crystal & space group & case & method & remark & result \\
\hline
tetragonal PtS & - & -2% biaxial strain in the (001) plane & SevenNet-0 (machine-learned potential) & - & strain energy E$_s$ 5.107 meV atom⁻¹; mean in-plane stress σ$_∥$ (positive = tensile) -2.112 GPa \\
MgCd$_2$SeTe$_2$ & Cm & +3% uniaxial strain along [010] & RPBE & - & strain energy E$_s$ 3.483 meV atom⁻¹; applied uniaxial stress (σ > 0 for tension) 1.079 GPa \\
ordered CuIn$_{0.5}$Ga$_{0.5}$O$_2$ & P$\bar{3}$m1 & +2.4% biaxial strain in the (0001) plane & MACE-MPA-0 (machine-learned potential) & - & strain energy E$_s$ 9.668 meV atom⁻¹; mean in-plane stress σ$_∥$ (positive = tensile) 4.770 GPa \\
ordered Hf$_{0.5}$Zr$_{0.5}$Ta$_{0.5}$Nb$_{0.5}$O$_4$ & Cmm2 & +2% uniaxial strain along [100] & DFT-PBE & - & strain energy E$_s$ 5.164 meV atom⁻¹; applied uniaxial stress (σ > 0 for tension) 6.792 GPa \\
Pb4HfZrSn2O12 & Amm2 & -0.5% biaxial strain in the (100) plane & DFT (r2SCAN) & doubtful: it includes the strain energy of another functional's geometry & strain energy E$_s$ 1.180 meV atom⁻¹ \\
Li$_8$GeO$_6$ & R$\bar{3}$ & +1.6% biaxial strain in the (0001) plane, other dimensions held & DFT-PBEsol & - & strain energy E$_s$ 2.677 meV atom⁻¹; mean in-plane stress σ$_∥$ (positive = tensile) 3.972 GPa \\
ordered ScIn$_{0.5}$Al$_{0.5}$O$_3$ & R3 & -1% biaxial strain in the (0001) plane & MACE-MPA-0 (machine-learned potential) & - & strain energy E$_s$ 2.676 meV atom⁻¹; mean in-plane stress σ$_∥$ (positive = tensile) -3.775 GPa \\
ordered In$_{0.5}$Ga$_{0.5}$P$_{0.5}$As$_{0.5}$ & R3m & -0.75% biaxial strain in the (0001) plane & DFT-PBE & - & strain energy E$_s$ 1.265 meV atom⁻¹; mean in-plane stress σ$_∥$ (positive = tensile) -1.025 GPa \\
ordered CsO$_3$I$_{0.5}$Br$_{0.5}$ & Cm & -3% biaxial strain in the (001) plane & SevenNet-0 (machine-learned potential) & - & strain energy E$_s$ 2.884 meV atom⁻¹; mean in-plane stress σ$_∥$ (positive = tensile) -0.751 GPa \\
ordered Ge$_{0.1}$Si$_{0.9}$ & R3m & -2.25% biaxial strain in the (0001) plane & PET-OMAD-S (machine-learned potential) & - & strain energy E$_s$ 12.50 meV atom⁻¹; mean in-plane stress σ$_∥$ (positive = tensile) -4.506 GPa \\
Al4N3P & Pm & +1.5% biaxial strain in the (001) plane & DFT-PBE & - & strain energy E$_s$ 4.884 meV atom⁻¹; mean in-plane stress σ$_∥$ (positive = tensile) 4.103 GPa \\
VCo$_2$NiSi$_2$ & P2$_1$/m & +1% uniaxial strain along [001] & PET-OMat-S (machine-learned potential) & - & strain energy E$_s$ 0.782 meV atom⁻¹; applied uniaxial stress (σ > 0 for tension) 2.194 GPa \\
high tridymite (SiO$_2$) & - & +0.75% shear strain between [0001] and [1-100] & Vashishta (force field) & - & strain energy E$_s$ 0.063 meV atom⁻¹; stress in shear 0.157 GPa \\
ordered Si$_{2.25}$Ge$_{0.75}$N$_4$ & P1 & -0.5% biaxial strain in the (100) plane & DFT (r2SCAN) & - & strain energy E$_s$ 0.806 meV atom⁻¹; mean in-plane stress σ$_∥$ (positive = tensile) -2.379 GPa \\
YGaAl$_4$N$_6$ & Cm & +1.5% biaxial strain in the (100) plane & MACE-MPA-0 (machine-learned potential) & - & strain energy E$_s$ 4.761 meV atom⁻¹; mean in-plane stress σ$_∥$ (positive = tensile) 4.184 GPa \\
Ba$_2$LaNbO$_6$ & C2/m & -1.6% biaxial strain in the (010) plane & SevenNet-0 (machine-learned potential) & - & strain energy E$_s$ 5.657 meV atom⁻¹; mean in-plane stress σ$_∥$ (positive = tensile) -3.493 GPa \\
ordered InP$_{0.5}$Sb$_{0.5}$ & P3m1 & +1% uniaxial strain along [0001] & SevenNet-l3i5 (machine-learned potential) & - & strain energy E$_s$ 0.654 meV atom⁻¹; applied uniaxial stress (σ > 0 for tension) 0.665 GPa \\
Y$_6$CoBr$_{10}$ & P$\bar{1}$ & -3% uniaxial strain along [100] & PET-OMat-S (machine-learned potential) & - & strain energy E$_s$ 3.808 meV atom⁻¹; applied uniaxial stress (σ > 0 for tension) -1.210 GPa \\
rock-salt InN & Fm-3m & -0.75% biaxial strain in the (001) plane & GFN1-xTB (tight binding) & - & strain energy E$_s$ 1.342 meV atom⁻¹; mean in-plane stress σ$_∥$ (positive = tensile) -2.452 GPa \\
3C-SiC & F$\bar{4}$3m & -1.5% uniaxial strain along [110] & DFT (r2SCAN) & - & strain energy E$_s$ 3.762 meV atom⁻¹; applied uniaxial stress (σ > 0 for tension) -7.583 GPa \\
PdPtTe$_2$ & P$\bar{3}$m1 & +1.2% uniaxial strain along [1-100] & PET-OMAD-S (machine-learned potential) & - & strain energy E$_s$ 0.448 meV atom⁻¹; applied uniaxial stress (σ > 0 for tension) 0.652 GPa \\
CrB$_4$ & Immm & +3% biaxial strain in the (010) plane, other dimensions held & PET-OMAD-S (machine-learned potential) & - & strain energy E$_s$ 29.85 meV atom⁻¹; mean in-plane stress σ$_∥$ (positive = tensile) 20.80 GPa \\
Pt3Pd & Cmmm & -1% uniaxial strain along [100] & EAM (force field) & - & strain energy E$_s$ 0.934 meV atom⁻¹; applied uniaxial stress (σ > 0 for tension) -2.023 GPa \\
HfS$_3$ & - & atomically thin sheet, +2.4% biaxial strain in its plane & DFT-PBEsol & - & strain energy E$_s$ 10.06 meV atom⁻¹; avg. in-plane σ$_{2D}$ (tension > 0) 2.970 N/m \\
ScAlO$_3$ & C2/m & -0.8% biaxial strain in the (001) plane & rigid-ion Morse (force field) & - & strain energy E$_s$ 1.528 meV atom⁻¹; mean in-plane stress σ$_∥$ (positive = tensile) -2.817 GPa \\
ordered Ge$_{1.5}$Si$_{1.5}$N$_4$ & C2 & -1.5% biaxial strain in the (001) plane & MACE-MPA-0 (machine-learned potential) & - & strain energy E$_s$ 6.977 meV atom⁻¹; mean in-plane stress σ$_∥$ (positive = tensile) -7.100 GPa \\
TaNbWC$_3$ & P3m1 & -1.5% uniaxial strain along [0001] & DFT-PBEsol & - & strain energy E$_s$ 3.201 meV atom⁻¹; applied uniaxial stress (σ > 0 for tension) -6.349 GPa \\
Zn2SSe & P3m1 & +2.4% biaxial strain in the (0001) plane & PET-OMAD-S (machine-learned potential) & - & strain energy E$_s$ 9.883 meV atom⁻¹; mean in-plane stress σ$_∥$ (positive = tensile) 3.091 GPa \\
CoAl & Cm & -2% biaxial strain in the (010) plane & SevenNet-0 (machine-learned potential) & doubtful: it relaxed to a cell whose proportions differ from the given one's by over 8% & strain energy E$_s$ 4.098 meV atom⁻¹; mean in-plane stress σ$_∥$ (positive = tensile) -2.525 GPa \\
KAlMo$_2$O$_8$ & P$\bar{3}$m1 & -1.2% biaxial strain in the (0001) plane & PET-OMat-S (machine-learned potential) & - & strain energy E$_s$ 2.405 meV atom⁻¹; mean in-plane stress σ$_∥$ (positive = tensile) -1.931 GPa \\
ordered IrPdGe$_{0.25}$Si$_{1.75}$ & Pm & +1.5% shear strain between [010] and [001] & PET-OMat-S (machine-learned potential) & - & strain energy E$_s$ 0.753 meV atom⁻¹; stress in shear 1.076 GPa \\
wurtzite LiF & P6$_3$mc & +2% biaxial strain in the (11-20) plane, other dimensions held & CHGNet 0.3.0 (machine-learned potential) & - & strain energy E$_s$ 1.954 meV atom⁻¹; mean in-plane stress σ$_∥$ (positive = tensile) 1.413 GPa \\